Computed values

## Rb2K2Cs4Se3S [#42]
HISS results
remark: doubtful
hole conductivity effective mass (directional harmonic mean): 2.221 mₑ

## MgZrIrIn [F-43m]
SCAN results
hole conductivity effective mass (directional harmonic mean): 0.539 mₑ

## AuRb3Br2 [#139]
DFT (PBEsol) results
hole conductivity effective mass (directional harmonic mean): 1.152 mₑ
G_Hill: 6.25 GPa
Hill Young's modulus EH: 16.15 GPa
elastic modulus C11: 20.91 GPa
elastic modulus C12: 14.36 GPa

## TiHfSi4C6 [#8]
DFT (PBEsol) results
hole conductivity effective mass (directional harmonic mean): 1.071 mₑ

## Hg2Te2SeS3 [#8]
rVV10 results
remark: doubtful: the gap is so narrow that the bands may be inverted
hole conductivity effective mass (directional harmonic mean): 0.612 mₑ

## Rb2SiH6 [#225]
r2SCAN meta-GGA results
remark: doubtful: two programs disagree under PBEsol
hole conductivity effective mass (directional harmonic mean): 1.461 mₑ

## Ba3CaTe4 [P4/mmm]
mTASK results
hole conductivity effective mass (directional harmonic mean): 0.532 mₑ

## rubidium dichloroiodide (RbICl2) [#194]
DFT (PBEsol) results
hole conductivity effective mass (directional harmonic mean): 2.076 mₑ
elastic modulus C11: 10.25 GPa
elastic modulus C12: 6.76 GPa
elastic modulus C13: 8.22 GPa
elastic modulus C33: 16.64 GPa

## Au2RbCsTe2Se4 [#5]
DFT (PBEsol) results
hole conductivity effective mass (directional harmonic mean): 0.416 mₑ
G_Hill: 8.46 GPa
Hill Young's modulus EH: 21.99 GPa
ω_max(Γ) of the simulation cell: 230.2 1/cm
mixing enthalpy with respect to C2/c CsAuTeSe2 and C2/c RbAuTeSe2: 1.970 meV/atom
Poisson's ratio (Voigt–Reuss–Hill average): 0.299

## Zn2Cd2S3Se [#160]
r2SCAN meta-GGA results
hole conductivity effective mass (directional harmonic mean): 0.370 mₑ

## ZnMgSi2As4 [#7]
DFT-LDA results
hole conductivity effective mass (directional harmonic mean): 0.228 mₑ
mixing enthalpy with respect to Pna21 MgSiAs2 and Pna21 ZnSiAs2: 9.811 meV/atom

## Li2RbKI4 [#38]
PBEsol+D3 results
remark: doubtful
hole conductivity effective mass (directional harmonic mean): 0.759 mₑ